CaPtIn in Pnma, no. 62
functional: r2SCAN
lattice vibrational free energy at 50 K: 21 meV/atom
lattice vibrational free energy at 100 K: 16 meV/atom
lattice vibrational free energy at 200 K: -10 meV/atom
lattice vibrational free energy at 298 K: -47 meV/atom
lattice vibrational free energy at 600 K: -206 meV/atom
lattice vibrational free energy at 1000 K: -476 meV/atom

PSe in P21/c
functional: r2SCAN+rVV10
lattice vibrational free energy at 50 K: 39 meV/atom
lattice vibrational free energy at 100 K: 34 meV/atom
lattice vibrational free energy at 200 K: 14 meV/atom
lattice vibrational free energy at 298 K: -15 meV/atom
lattice vibrational free energy at 600 K: -146 meV/atom
lattice vibrational free energy at 1000 K: -378 meV/atom

10H-ZnS
functional: r2SCAN
lattice vibrational free energy at 50 K: 39 meV/atom
lattice vibrational free energy at 100 K: 36 meV/atom
lattice vibrational free energy at 200 K: 21 meV/atom
lattice vibrational free energy at 298 K: -5 meV/atom
lattice vibrational free energy at 600 K: -125 meV/atom
lattice vibrational free energy at 1000 K: -342 meV/atom

Ag2Ga2Te3Se in C2, no. 5
functional: r2SCAN+rVV10
lattice vibrational free energy at 50 K: 21 meV/atom
lattice vibrational free energy at 100 K: 13 meV/atom
lattice vibrational free energy at 200 K: -15 meV/atom
lattice vibrational free energy at 298 K: -55 meV/atom
lattice vibrational free energy at 600 K: -221 meV/atom
lattice vibrational free energy at 1000 K: -502 meV/atom

Ta3SiC in Cmcm, no. 63
functional: r2SCAN
lattice vibrational free energy at 50 K: 53 meV/atom
lattice vibrational free energy at 100 K: 50 meV/atom
lattice vibrational free energy at 200 K: 37 meV/atom
lattice vibrational free energy at 298 K: 15 meV/atom
lattice vibrational free energy at 600 K: -91 meV/atom
lattice vibrational free energy at 1000 K: -289 meV/atom

K2NaCuF6 elpasolite
functional: r2SCAN
lattice vibrational free energy at 50 K: 44 meV/atom
lattice vibrational free energy at 100 K: 40 meV/atom
lattice vibrational free energy at 200 K: 25 meV/atom
lattice vibrational free energy at 298 K: 0.0 meV/atom
lattice vibrational free energy at 600 K: -117 meV/atom
lattice vibrational free energy at 1000 K: -330 meV/atom

Ag2MgF8 in P21/c, no. 14
functional: r2SCAN
lattice vibrational free energy at 50 K: 53 meV/atom
lattice vibrational free energy at 100 K: 50 meV/atom
lattice vibrational free energy at 200 K: 37 meV/atom
lattice vibrational free energy at 298 K: 15 meV/atom
lattice vibrational free energy at 600 K: -91 meV/atom
lattice vibrational free energy at 1000 K: -288 meV/atom

m-MgB12C2
functional: r2SCAN
lattice vibrational free energy at 50 K: 133 meV/atom
lattice vibrational free energy at 100 K: 133 meV/atom
lattice vibrational free energy at 200 K: 131 meV/atom
lattice vibrational free energy at 298 K: 127 meV/atom
lattice vibrational free energy at 600 K: 92 meV/atom
lattice vibrational free energy at 1000 K: 0.0 meV/atom

YCuSb2 in P4/nmm, no. 129
functional: r2SCAN
lattice vibrational free energy at 50 K: 21 meV/atom
lattice vibrational free energy at 100 K: 14 meV/atom
lattice vibrational free energy at 200 K: -12 meV/atom
lattice vibrational free energy at 298 K: -50 meV/atom
lattice vibrational free energy at 600 K: -210 meV/atom
lattice vibrational free energy at 1000 K: -483 meV/atom

Ba7Ti2Nb4O21 in R-3m, no. 166
functional: r2SCAN
lattice vibrational free energy at 50 K: 58 meV/atom
lattice vibrational free energy at 100 K: 56 meV/atom
lattice vibrational free energy at 200 K: 45 meV/atom
lattice vibrational free energy at 298 K: 25 meV/atom
lattice vibrational free energy at 600 K: -73 meV/atom
lattice vibrational free energy at 1000 K: -259 meV/atom

SrBiO2Cl in Cmcm
functional: r2SCAN
lattice vibrational free energy at 50 K: 42 meV/atom
lattice vibrational free energy at 100 K: 38 meV/atom
lattice vibrational free energy at 200 K: 21 meV/atom
lattice vibrational free energy at 298 K: -6 meV/atom
lattice vibrational free energy at 600 K: -130 meV/atom
lattice vibrational free energy at 1000 K: -352 meV/atom

AgZn2GaSe4 in I-42m, no. 121
functional: r2SCAN
lattice vibrational free energy at 50 K: 26 meV/atom
lattice vibrational free energy at 100 K: 21 meV/atom
lattice vibrational free energy at 200 K: -3 meV/atom
lattice vibrational free energy at 298 K: -37 meV/atom
lattice vibrational free energy at 600 K: -187 meV/atom
lattice vibrational free energy at 1000 K: -444 meV/atom

Cu2HgGeTe2Se2 in C2, no. 5
functional: r2SCAN+rVV10
lattice vibrational free energy at 50 K: 22 meV/atom
lattice vibrational free energy at 100 K: 16 meV/atom
lattice vibrational free energy at 200 K: -11 meV/atom
lattice vibrational free energy at 298 K: -49 meV/atom
lattice vibrational free energy at 600 K: -210 meV/atom
lattice vibrational free energy at 1000 K: -483 meV/atom

HoCrO4 in I4122
functional: r2SCAN+U
lattice vibrational free energy at 50 K: 69 meV/atom
lattice vibrational free energy at 100 K: 68 meV/atom
lattice vibrational free energy at 200 K: 58 meV/atom
lattice vibrational free energy at 298 K: 40 meV/atom
lattice vibrational free energy at 600 K: -49 meV/atom
lattice vibrational free energy at 1000 K: -222 meV/atom

TlLuSe2 in R-3m, no. 166
functional: r2SCAN+rVV10
lattice vibrational free energy at 50 K: 17 meV/atom
lattice vibrational free energy at 100 K: 9 meV/atom
lattice vibrational free energy at 200 K: -22 meV/atom
lattice vibrational free energy at 298 K: -64 meV/atom
lattice vibrational free energy at 600 K: -239 meV/atom
lattice vibrational free energy at 1000 K: -532 meV/atom

TiO(IO3)2 in Cmc21, no. 36
functional: r2SCAN+rVV10
lattice vibrational free energy at 50 K: 67 meV/atom
lattice vibrational free energy at 100 K: 65 meV/atom
lattice vibrational free energy at 200 K: 54 meV/atom
lattice vibrational free energy at 298 K: 36 meV/atom
lattice vibrational free energy at 600 K: -55 meV/atom
lattice vibrational free energy at 1000 K: -231 meV/atom

Ca2Mo3O8 in P-1, no. 2
functional: r2SCAN+U
lattice vibrational free energy at 50 K: 66 meV/atom
lattice vibrational free energy at 100 K: 64 meV/atom
lattice vibrational free energy at 200 K: 56 meV/atom
lattice vibrational free energy at 298 K: 40 meV/atom
lattice vibrational free energy at 600 K: -44 meV/atom
lattice vibrational free energy at 1000 K: -211 meV/atom

SrCo2F6 in P-31m, no. 162
functional: r2SCAN+U
lattice vibrational free energy at 50 K: 45 meV/atom
lattice vibrational free energy at 100 K: 43 meV/atom
lattice vibrational free energy at 200 K: 29 meV/atom
lattice vibrational free energy at 298 K: 6 meV/atom
lattice vibrational free energy at 600 K: -105 meV/atom
lattice vibrational free energy at 1000 K: -310 meV/atom

PtGaTaO6 in P42nm, no. 102
functional: r2SCAN
lattice vibrational free energy at 50 K: 73 meV/atom
lattice vibrational free energy at 100 K: 72 meV/atom
lattice vibrational free energy at 200 K: 64 meV/atom
lattice vibrational free energy at 298 K: 49 meV/atom
lattice vibrational free energy at 600 K: -31 meV/atom
lattice vibrational free energy at 1000 K: -191 meV/atom

Ba2SrRuO6 in I4/m, no. 87
functional: r2SCAN
lattice vibrational free energy at 50 K: 50 meV/atom
lattice vibrational free energy at 100 K: 46 meV/atom
lattice vibrational free energy at 200 K: 31 meV/atom
lattice vibrational free energy at 298 K: 7 meV/atom
lattice vibrational free energy at 600 K: -106 meV/atom
lattice vibrational free energy at 1000 K: -314 meV/atom

Nb3Se4 in P63/m
functional: r2SCAN
lattice vibrational free energy at 50 K: 33 meV/atom
lattice vibrational free energy at 100 K: 30 meV/atom
lattice vibrational free energy at 200 K: 13 meV/atom
lattice vibrational free energy at 298 K: -15 meV/atom
lattice vibrational free energy at 600 K: -142 meV/atom
lattice vibrational free energy at 1000 K: -370 meV/atom

AgCuVO4 in Pnma, no. 62
functional: r2SCAN
lattice vibrational free energy at 50 K: 61 meV/atom
lattice vibrational free energy at 100 K: 59 meV/atom
lattice vibrational free energy at 200 K: 46 meV/atom
lattice vibrational free energy at 298 K: 25 meV/atom
lattice vibrational free energy at 600 K: -76 meV/atom
lattice vibrational free energy at 1000 K: -266 meV/atom

Cs2Te5 in Cmcm
functional: r2SCAN+rVV10
lattice vibrational free energy at 50 K: 11 meV/atom
lattice vibrational free energy at 100 K: 0.0 meV/atom
lattice vibrational free energy at 200 K: -37 meV/atom
lattice vibrational free energy at 298 K: -87 meV/atom
lattice vibrational free energy at 600 K: -285 meV/atom
lattice vibrational free energy at 1000 K: -607 meV/atom

Mg5CdO6 in C2/m, no. 12
functional: r2SCAN
lattice vibrational free energy at 50 K: 66 meV/atom
lattice vibrational free energy at 100 K: 66 meV/atom
lattice vibrational free energy at 200 K: 60 meV/atom
lattice vibrational free energy at 298 K: 46 meV/atom
lattice vibrational free energy at 600 K: -31 meV/atom
lattice vibrational free energy at 1000 K: -189 meV/atom

Zr2Fe3Si in P63/mmc, no. 194
functional: r2SCAN
lattice vibrational free energy at 50 K: 40 meV/atom
lattice vibrational free energy at 100 K: 38 meV/atom
lattice vibrational free energy at 200 K: 26 meV/atom
lattice vibrational free energy at 298 K: 3 meV/atom
lattice vibrational free energy at 600 K: -108 meV/atom
lattice vibrational free energy at 1000 K: -314 meV/atom

NaCuZr2F11 in P-1, no. 2
functional: r2SCAN
lattice vibrational free energy at 50 K: 50 meV/atom
lattice vibrational free energy at 100 K: 47 meV/atom
lattice vibrational free energy at 200 K: 33 meV/atom
lattice vibrational free energy at 298 K: 10 meV/atom
lattice vibrational free energy at 600 K: -99 meV/atom
lattice vibrational free energy at 1000 K: -300 meV/atom

SmCoGe2 in Cmcm
functional: r2SCAN
lattice vibrational free energy at 50 K: 29 meV/atom
lattice vibrational free energy at 100 K: 25 meV/atom
lattice vibrational free energy at 200 K: 5 meV/atom
lattice vibrational free energy at 298 K: -26 meV/atom
lattice vibrational free energy at 600 K: -164 meV/atom
lattice vibrational free energy at 1000 K: -406 meV/atom

BaCo(PO4)2 in R-3, no. 148
functional: r2SCAN+U
lattice vibrational free energy at 50 K: 89 meV/atom
lattice vibrational free energy at 100 K: 87 meV/atom
lattice vibrational free energy at 200 K: 79 meV/atom
lattice vibrational free energy at 298 K: 65 meV/atom
lattice vibrational free energy at 600 K: -9 meV/atom
lattice vibrational free energy at 1000 K: -160 meV/atom

Hg2CdSeS2 in Cmc21, no. 36
functional: r2SCAN+rVV10
lattice vibrational free energy at 50 K: 23 meV/atom
lattice vibrational free energy at 100 K: 15 meV/atom
lattice vibrational free energy at 200 K: -15 meV/atom
lattice vibrational free energy at 298 K: -56 meV/atom
lattice vibrational free energy at 600 K: -224 meV/atom
lattice vibrational free energy at 1000 K: -507 meV/atom

pyrite-type SiP2 in Pa-3, no. 205
functional: r2SCAN
lattice vibrational free energy at 50 K: 58 meV/atom
lattice vibrational free energy at 100 K: 57 meV/atom
lattice vibrational free energy at 200 K: 50 meV/atom
lattice vibrational free energy at 298 K: 35 meV/atom
lattice vibrational free energy at 600 K: -50 meV/atom
lattice vibrational free energy at 1000 K: -220 meV/atom

Cs2MgH4 in I4/mmm, no. 139
functional: r2SCAN
lattice vibrational free energy at 50 K: 90 meV/atom
lattice vibrational free energy at 100 K: 86 meV/atom
lattice vibrational free energy at 200 K: 73 meV/atom
lattice vibrational free energy at 298 K: 53 meV/atom
lattice vibrational free energy at 600 K: -37 meV/atom
lattice vibrational free energy at 1000 K: -208 meV/atom

Sr4SnTe5 in I4, no. 79
functional: r2SCAN+rVV10
lattice vibrational free energy at 50 K: 16 meV/atom
lattice vibrational free energy at 100 K: 8 meV/atom
lattice vibrational free energy at 200 K: -23 meV/atom
lattice vibrational free energy at 298 K: -66 meV/atom
lattice vibrational free energy at 600 K: -243 meV/atom
lattice vibrational free energy at 1000 K: -537 meV/atom